{"formula": "Ta6RhSb", "sg": "Pm-3", "case": "1 + 1 superlattice", "xc": "GGA-PBEsol", "formation energy [eV/atom]": -0.15}
{"formula": "Te₂Se", "case": "atomically thin sheet, parallel bilayer, Te-on-Se stacking", "xc": "r2SCAN+D3(BJ)", "remark": "doubtful", "electron affinity [eV]": 5.38}
{"formula": "CoNiCuSn", "sg": "Amm2", "case": "m/n superlattice, m = 1, n = 1", "xc": "vdW-DF-cx", "density of states within about 0.4 eV of the Fermi level [states/eV per atom]": 0.926, "largest spin moment on one atom [μB]": 0.009}
{"formula": "MoCr₅AlGa", "sg": "Pmm2", "case": "m/n superlattice, m = 1, n = 1", "xc": "GGA-PBEsol", "density of states within about 0.4 eV of the Fermi level [states/eV per atom]": 0.662}
{"formula": "YSiGe", "sg": "P6/mmm", "case": "m/n superlattice, m = 4, n = 4", "xc": "HSE12s", "volume [Å³/atom]": 20.4}
{"formula": "PbSn₂S₂Te", "sg": "Cmc2₁", "xc": "r2SCAN meta-GGA", "formation energy [eV/atom]": -0.42}
{"formula": "Co₂NiAl", "sg": "Fm3̄m", "xc": "PBEsol+DMFT", "largest lasting moment of a d shell in the paramagnet [μB]": 0.564, "largest instantaneous moment of a d shell [μB]": 1.465, "mass enhancement of the quasiparticles": 1.992}
{"formula": "LaAg₂AlPb", "sg": "I4mm", "case": "m/n superlattice, m = 3, n = 3", "xc": "r2SCAN meta-GGA", "density of states within about 0.4 eV of the Fermi level [states/eV per atom]": 0.438}